DFT results

DFT (r2SCAN) predicts that PdHfAs [I4/mmm] has a DOS at the Fermi level of 0.36 per eV per atom. DFT (r2SCAN) gives AlLaCa [R3̄m] a DOS at the Fermi level of 0.15 per eV per atom.